DFT results

We ran r²SCAN on an In atom (bonded to 5 O; 2.75 Å from the defect) at an O vacancy holding two H (charge +2; as one H on metal and a hydroxyl; the missing O was bonded to 1 Ga and 2 Zn; nearest metals Ga at 1.8 Å, Zn at 2.5 Å, Zn at 2.8 Å, In at 3.1 Å and Ga at 3.7 Å) in a-InGaZnO4 (low density, 4.75 g/cc) (remark: not checked against measurements; a learned potential made the glass; without the cell's charged background, about 0.2 eV higher per unit of positive charge; with the core hole its sign may differ) and found that its initial-state In 1s core-level binding energy shift relative to the In average in the defect-free film is 0.64 eV and its initial-state contribution to the In 1s binding energy shift, referenced to the same atom with no defect present is 0.57 eV.